Simulation summary

BN [F-43m], Mg on B's site next to a vacancy of N, charge -1, spin 1/2, about Cs symmetry, nucleus: B with 4 N at 1.54 to 1.57 Å, 2.45 Å from the atom with the most spin, mean of 2 alike
functional: HSE06
remark: in a test radical the isotropic part was over 25% off the all-electron value
isotropic hyperfine parameter a for ¹¹B: 19.7 MHz
¹¹B anisotropic hyperfine constant b (A∥ = a + 2b): 2.04 MHz